When a Zn atom (bonded to 5 O; 2.48 Å from the defect) at interstitial H (charge +1; as a hydroxyl; nearest metals Zn at 2.5 Å, Zn at 2.6 Å, In at 2.7 Å, Zn at 2.9 Å and Zn at 3.0 Å) in amorphous InGaZnO4 quenched at 3 K/ps is calculated with LAK on r2SCAN geometries (remark: such values missed their lab check; a learned potential made the glass), the ⁶⁷Zn quadrupole coupling constant (C_Q) is -13.4 MHz.